DFT results

[r2SCAN fit to orders, Monte Carlo] Cd3 Co4 Li1 Mn8 S16 (P-4m2), transition: Curie: Curie temperature from exchange parameters fitted to energies of magnetic configurations = 328 K
[r2SCAN+U fit to orders, Monte Carlo] Co1 F2 (P-31m), transition: Curie: Curie temperature from exchange parameters fitted to energies of magnetic configurations = 66 K
[r2SCAN+U fit to orders, Monte Carlo] BiMnO3 (C2/c): Curie temperature from exchange parameters fitted to energies of magnetic configurations = 423 K; vs measured: Curie temperature = 102 K (monoclinic perovskite)
[r2SCAN+rVV10 fit to orders, Monte Carlo] Cr1 I1 Se1 (Pmmn): Curie temperature from exchange parameters fitted to energies of magnetic configurations = 224 K